Simulation summary

r2SCAN gives a (100)-oriented surface of tetragonal Al2 Co1 Ni1 (P4/mmm) (terminated by half a layer of Al over CoNi) a tensile surface stress averaged over directions of 2.8 N/m.
r2SCAN gives a (100)-oriented surface of tetragonal Eu1 K1 Na1 Nb1 O5 (P4/nmm) (terminated by 2 O over KNaEuNbO) a tensile surface stress averaged over directions of -0.2 N/m.